Computed values

non-crystalline SiO₂ with 4.1 surface OH groups per square nanometer, reaction [C4H9O3P]H* + Mo(NtBu)2(NMe2)2 → [C4H9O3P]Mo(NtBu)2(NMe2)* + HNMe2 (Mo(NtBu)2(NMe2)2 = bis(tert-butylimido)bis(dimethylamido)molybdenum) at a full inhibitor layer of butylphosphonic acid (bound by BuPO3H2 + OH* → PC4H10O3* + H2O; 3.4 per nm²), less one molecule per cell,, 1.45 nm² cell, gas at 10 Pa
functional: transition-state theory on optB88-vdW//r2SCAN+rVV10
remark: not checked against measurements; a chelated product may be lower; one patch of a glass that a learned potential made; the slab has a lower form; with estimated vibrations
Arrhenius activation energy for desorption of the gaseous product at 250 °C: 1.33 eV
log10 of the rate coefficient for desorption of the gaseous product in s⁻¹ at 250 °C: 6.7

(0001) surface of β-Si₃N₄ bearing 6.0 chlorine atoms and 6.0 NH groups per square nanometer, reaction Cl* + aniline → NHPh* + HCl, 1.50 nm² cell, gas at 10 Pa
functional: transition-state theory on r2SCAN+rVV10
remark: not checked against measurements
Arrhenius activation energy for desorption of the gaseous product at 250 °C: 0.23 eV
base-10 logarithm of the Arrhenius A factor for release of the gaseous product from the surface, in s⁻¹, at 250 °C: 14.3
log10 of the rate coefficient for desorption of the gaseous product in s⁻¹ at 250 °C: 12.1